r2SCAN meta-GGA predicts that a Ga atom (bonded to 4 O; 3.33 Å from the defect) at an O vacancy (charge +2; the missing O was bonded to 2 Ga and 1 Zn; nearest metals Ga at 2.1 Å, Zn at 2.6 Å, Zn at 3.0 Å, Ga at 3.3 Å and Zn at 3.4 Å) in amorphous oxide of Ga and Zn in the atomic ratio 1:5 (remark: not checked against measurements; a learned potential made the glass; without the cell's charged background, about 0.2 eV higher per unit of positive charge; with the core hole its sign may differ) has an initial-state Ga 1s binding-energy shift (relative to its element's mean in the defect-free film) of 0.51 eV and an initial-state Ga 1s binding-energy shift (relative to the same atom without the defect) of 0.32 eV.
HSE06 hybrid DFT predicts that a Cr-on-Ga substitution (CrGa) in beta-Ga2O3 (C2/m) (Ga_oct site, q = +1, 2 unpaired electrons) (remark: its small supercell probably lowers the symmetry) has a distance from Cr to O (the 4th nearest O) of 1.96 Å, a stretching force constant between Cr and O (the 4th nearest O) of 3.6 eV/Å², a distance from Cr to O (the 5th nearest O) of 2.02 Å, a stretching force constant between Cr and O (the 5th nearest O) of 3.1 eV/Å², a distance from Cr to O (the 6th nearest O) of 2.02 Å and a stretching force constant between Cr and O (the 6th nearest O) of 2.6 eV/Å².
PBEsol on HSE06 geometries gives a N–Li defect pair (N_O–Li_i) in quartz (SiO2) (P3_221) (charge -1, spin 1/2, about C1 symmetry, nucleus: O with 2 Si at 1.62 to 1.71 Å, 1.71 Å from the atom with the most spin) (remark: this charge is never the stable one) an isotropic ¹⁷O hyperfine coupling a of -116 MHz, an axial ¹⁷O hyperfine coupling b (A∥ = a + 2b) of -21.4 MHz, a quadrupole coupling eQVzz/h of ¹⁷O of -3.56 MHz and a net spin on the atom (in its Voronoi cell) of 0.144 electrons.
r²SCAN-D4//ωB97X-D3(BJ) predicts that gaseous ZrF4(NCMe) (name: (acetonitrile)tetrafluorozirconium) (remark: not checked against measurements; the ion may have a lower form) has an adiabatic electron affinity (the anion is rearranged) of 0.85 eV.
HSE06-D3(BJ)//r²SCAN+rVV10 gives the reaction O-H* + MoO2Cl2 → O-MoO2Cl* + HCl (first ligand exchange) on (-111) surface of monoclinic ZrO2, hydroxylated with 2.3 terminal and 2.3 bridging OH plus 2.3 H2O per nm² (1.33 nm² supercell) (remark: not checked against measurements; includes a rearrangement of the surface; other bonds change too) an adsorption energy before reaction (negative if bound) of -2.29 eV.
rev-vdW-DF2 predicts that SiHCl3 adsorbed on Si-terminated CoSi2(111) precovered with 2.7 Me-amd per nm² (1.49 nm² cell, Me-amd: N,N'-dimethylacetamidinate) (remark: this method missed its lab check on clean surfaces; the layer has a lower arrangement that the search missed) has an adsorption energy (negative if bound) of -0.42 eV.
r²SCAN+rVV10 gives an F atom (in F4W; bonded to W, and to Al of the surface; one of 3 alike) of the adsorbed product of the step WF5* → WF4* + F* (earlier: WF6 dissociates at its bond to F) on bare Al(111) (coverage 0.91 per nm²) (remark: not fully relaxed in its magnetic state; may be in another magnetic state; the product may have lower forms) a bond length F-W of 2.03 Å, a bond length F-Al (to the surface) of 1.89 Å and a height above the adsorbate-free surface's top heavy atom of 2.1 Å.
r2SCAN meta-GGA predicts that Pt diffusion by exchange with a vacancy in V2N (P-31m) (replacing vanadium, with a vanadium-site vacancy as its partner) has a Bader charge of Pt (at the transition state) of -0.74 e, a magnetic moment of Pt (at the transition state) of 0.01 μB, a relaxation volume (at the transition state) of 4.2 Å³, a shortest Pt-N distance (at the transition state) of 2.12 Å and a shortest Pt-V distance (at the transition state) of 2.60 Å.
HSE06 hybrid DFT gives interstitial O in amorphous In-Ga-Zn-O with an In:Ga:Zn atomic ratio of 2:3:1 (where the defect of charge 0 is a peroxide species, first O coordinated to Ga at 2.09 Å and In at 2.26 and 2.42 Å, second to In at 2.18 and 2.28 Å) (remark: a learned potential made the glass; not checked against measurements, and a related check on crystals missed; one site in one model; includes a lasting rearrangement of the glass) a transition level above valence band (0/-2) of 1.61 eV.
binary-encounter-Bethe (BEB) theory on Hartree-Fock orbitals with an ωB97M-V threshold gives gaseous In(tBu)3 (name: tris(tert-butyl)indium) (remark: this method missed its lab check) a peak total electron-impact ionization cross section of 36.8 Å².
HSE06 hybrid DFT predicts that Al-vacancy-assisted migration of Al-site Ca in θ-Al2O3 (C2/m) (path: the lowest for long-range travel along one line, charge -4) (remark: depends on the cell's size; not checked against measurements) has a migration barrier of 3.16 eV.
PBEsol ΔSCF on r²SCAN+rVV10 geometries predicts that an O atom (in C6H5CoO; bonded to C, and to Ni of the surface) of the adsorbed product of the step CoCp(CO)2 → Co(C5H5)(CO)* + CO* on Ni(111) (clean surface) (areal coverage of 1.20 per square nanometer) (remark: not checked against measurements; the product may have lower forms) has a core-level O 1s binding-energy shift (relative to O bonded to C in gaseous CoCp(CO)2, after adding the adsorbate-free surface's work function) of -2.80 eV.
r²SCAN+rVV10 predicts that layered hexagonal Al0.75Sc0.25N alloyed with Mg and Hf (4.17% and 4.17% of the cation sublattice, respectively), flat layers imposed (0 GPa, Al32Sc12Hf2Mg2N48 quasirandom supercell, single configuration) (remark: the same calculation in HSE06 missed its lab check) has a calculated band gap (counting any defect levels) of 2.13 eV.
r2SCAN meta-GGA predicts that an O atom (neighbours Ga at 1.89 Å (which has 4 O), Ga at 1.97 Å (4 O), Zn at 2.10 Å (4 O), In at 2.19 Å (5 O); 2.48 Å from the defect) at an O vacancy holding one H (charge -1; as H on metal; the missing O was bonded to 2 In, 1 Ga and 1 Zn; nearest metals Zn at 2.0 Å, In at 2.2 Å, In at 2.3 Å, Ga at 2.5 Å and Ga at 3.3 Å) in In-Ga-Zn oxide (amorphous, 4:1:1 metal atomic ratio) (remark: such values missed their lab check; a learned potential made the glass; it may ionize in a larger cell; metals trap two of the electrons, and in HSE06 such forms are almost never as stable as charge +1) has a quadrupole coupling C_Q of ¹⁷O of 2.59 MHz and a field-gradient asymmetry η of 0.48.
HSE06 hybrid DFT predicts that C adatom over second-layer C, dangling bond backed by three Si, near the SiO2 interface on polar 4H-SiC (0.5 Å into the amorphous SiO2 from interface 1, the Si face, (0001), of 4H-SiC against SiO2, total charge 0, reaction: C• + HF → C-F + H) (remark: one path at one site in one model; the released atom ends up bonded, not free; an end point may not be fully relaxed; the path dips below its start; not checked against measurements) has a reaction energy (final less initial state) of -0.41 eV.
r2SCAN meta-GGA gives a free-standing 0.52 nm thick (010) film of PdSi (Pnma) (3-atomic-layer film with current flowing along [001] at 300 K) (remark: not checked against measurements) a ballistic conductance per width of 3.61 G₀/nm, a ballistic conductance per cross-sectional area of 0.540 ×10¹⁵ S/m², a ratio to the bulk's ballistic conductance per area of 1.18 and a ratio to the bulk's conductivity (at the same constant relaxation time) of 0.816.
r2SCAN meta-GGA predicts that the 11 non-hydroxyl O atoms (those within 4 Å of the defect) at interstitial H (charge +1; as a hydroxyl; nearest metals Ga at 2.3 Å, Zn at 2.3 Å, Ga at 2.7 Å, Ga at 3.0 Å and Ga at 3.6 Å) in amorphous oxide of Ga and Zn in the atomic ratio 5:1 (remark: not checked against measurements; a learned potential made the glass; without the cell's charged background, about 0.2 eV higher per unit of positive charge) has a mean initial-state O 1s binding-energy shift (relative to the same atoms without the defect) of -0.07 eV.
r²SCAN+rVV10 gives a surface Si atom (bonded to Si and 4 Ti, and to Ti of the adsorbate; level with the adsorbate-free surface's top heavy atom; one of 2 alike) beside intact adsorbed Ti(NMe2)4 on clean C54-TiSi2(001) (areal coverage of 0.64 per square nanometer) (remark: the thin slab distorts; the surface is metastable, as it has a lower form; partly dissociated, with a bond stretched by over 18%) a bond length Si-Si of 2.53 Å, a shortest bond length Si-Ti of 2.55 Å, a longest bond length Si-Ti of 2.82 Å and a bond length Si-Ti (to the adsorbate) of 2.70 Å.
r2SCAN meta-GGA predicts that interstitial O in amorphous In-Ga-Zn-O with an In:Ga:Zn atomic ratio of 3:1:2 (site whose q = 0 optimized structure is a peroxide, cation distances 1.93 Å (Zn) and 2.44 Å (In) for one O, 2.27, 2.31 and 2.32 Å (all In) for the other, n-type limit with E_F at the CBM, ½O2 reservoir) (remark: a learned potential made the glass; not checked against measurements, and a related check on crystals missed; one site in one model; includes a lasting rearrangement of the glass) has a formation energy (charge -2) of -0.88 eV.
RPBE//rev-vdW-DF2 gives the elementary step MoOCl4* → MoCl4* + O* on B-covered Mo(321) with 16.2 preadsorbed B atoms per nm² (surface cell area 1.11 nm²) (remark: the search may have missed a lower arrangement of the layer; the barrier may be far too high, as the top wasn't joined to the reactant; no saddle, as the path falls straight to the products) an energy of the proposed path's top relative to the gas-phase reactant of -1.14 eV.
r²SCAN+rVV10 gives an F atom (bonded to Hf of the surface) of reacted F2 (split into 2 × F (on Hf)) on hydroxylated (-111) facet of m-HfO2 bearing 2.3 terminal and 2.3 bridging OH groups plus 2.3 adsorbed H2O per nm² (areal coverage of 0.76 per square nanometer) (remark: other products may be lower) a bond length F-Hf (to the surface) of 1.93 Å and a height above the adsorbate-free surface's top heavy atom of 0.3 Å.
r2SCAN meta-GGA gives a Ti–H defect pair (Ti_Mo–H_i) in 2H-MoS2 (2H polytype, at the measured lattice, charge -1, atom: Ti with 6 S at 2.39 to 2.42 Å, part of the defect) a Bader charge of Ti (ground state) of 1.58 e.
HSE06 hybrid DFT gives a W-on-Ga substitution (WGa) in cubic GaP (charge +1, spin 1, about Td symmetry, nucleus: W with 4 P at 2.36 Å, part of the defect and with the most spin) (remark: transition-metal guests' couplings missed their lab check; the orbital term is left out, and may be large; the isotropic part lacks core polarization; in a test radical the isotropic part was over 25% off the all-electron value) an axial ¹⁸³W hyperfine coupling b (A∥ = a + 2b) of 0.00 MHz.
ωB97X-D3(BJ) predicts that gaseous Fe(CO)3(py) (name: tricarbonyl(pyridine)iron) has a zero-point energy of 3.139 eV.
r2SCAN meta-GGA gives a Ga atom (neighbours O at 1.90, 1.91, 1.97 and 2.08 Å; H at 1.59 Å; nearest metal Ga at 2.90 Å; 1.59 Å from the defect) at an O vacancy holding two H (charge +2; as one H on metal and a hydroxyl; the missing O was bonded to 2 Ga and 1 Zn; nearest metals Ga at 1.9 Å, Ga at 1.9 Å, Ga at 2.9 Å, Zn at 3.0 Å and Zn at 3.3 Å) in amorphous Ga-Zn oxide (Ga:Zn = 1:2) (remark: not checked against measurements; a learned potential made the glass; without the cell's charged background, about 0.2 eV higher per unit of positive charge; with the core hole its sign may differ) an initial-state Ga 1s binding-energy shift (relative to its element's mean in the defect-free film) of 0.30 eV and an initial-state Ga 1s binding-energy shift (relative to the same atom without the defect) of 0.10 eV.
RPBE//rev-vdW-DF2 predicts that (CH3)3CNH2 on Ru(0001) with 4.9 preadsorbed C2H5 per nm² (surface cell area 1.02 nm²) (remark: the same calculation in rev-vdW-DF2 missed its lab check on clean surfaces; the layer rearranges into a higher form than its reference, and a lower one may exist; the layer has a lower arrangement that the search missed; the search may have missed a lower arrangement of the layer) has an adsorption energy (negative if bound) of 1.19 eV and a change in adsorption energy from the clean surface (positive if weaker) of 1.50 eV.
HSE06 (relaxed in HSE06) predicts that interstitial H in amorphous In-Hf-Zn-O with an In:Hf:Zn atomic ratio of 3:1:2 (mean over samples, Fermi level at the conduction band minimum, against ½H2) (remark: a learned potential made the glass; not checked against measurements) has a formation energy at the most stable site (charge +1) of -0.84 eV and a formation energy at the most stable site (charge -1, counting only the hydride at -1) of 0.35 eV.
RPBE predicts that a N–vacancy defect pair (N_i–V_W) in Al5W (P6_322) (remark: not checked against measurements) has a formation energy relative to that of N's most stable site (extreme Al-rich limit, where a native defect costs no energy) of 0.88 eV, a formation energy relative to that of N's most stable site (extreme W-rich limit, where a native defect costs no energy) of 3.28 eV and a formation energy relative to that of N's most stable site (chemical potentials midway between their two extremes) of 2.08 eV.
r²SCAN ΔSCF on r²SCAN+rVV10 geometries gives a C atom (bonded to H and 2 C; one of 3 alike) of intact adsorbed aniline on clean (0001) surface of hexagonal La2O3 (areal coverage of 0.83 per square nanometer) (remark: not checked against measurements; a little less sure, as it converged slowly) a core-level C 1s binding-energy shift (relative to C bonded to H and 2 C in gaseous aniline, a mean over 3 such atoms) of -0.33 eV and a final-state (screening) part of the C 1s shift (relative to C bonded to H and 2 C in gaseous aniline, a mean over 3 such atoms) of -1.22 eV.
r²SCAN+rVV10 gives an isolated slab with 6 metal-atom layers built from bulk P21/c Hf0.5Zr0.5O2 in the (001) orientation (Hf/Zr planar ordering, 2×1 surface supercell, bare, 2 Dy_Hf and 1 V_O per 53 Å² cell, dopants in the outermost cation layer at the face that was at the lower vacuum level before doping) (remark: not checked against measurements; the k-mesh can miss a band edge; 4f levels left out) an ionisation energy (face with the higher vacuum level before doping) of 7.82 eV, an ionisation energy (face with the lower vacuum level before doping) of 6.70 eV, an electron affinity (face with the higher vacuum level before doping) of 3.76 eV, an electron affinity (face with the lower vacuum level before doping) of 2.63 eV and a calculated band gap (counting any surface states) of 4.07 eV.
HSE06 on r²SCAN geometries gives an extra Ir atom in amorphous TiO2 (Fermi level at mid-gap) (remark: not checked against measurements; a learned potential made the glass) a most stable charge state of 3 e.
r²SCAN with HSE06 band edges gives a K-on-In substitution (KIn) in ordered In0.25Al0.75As (P-43m) (atomically ordered alloy, each species in equilibrium with its pure elemental phase) (remark: not checked against measurements) a formation energy with Fermi level in mid gap of 2.91 eV and a most stable charge with Fermi level in mid gap of -1 e.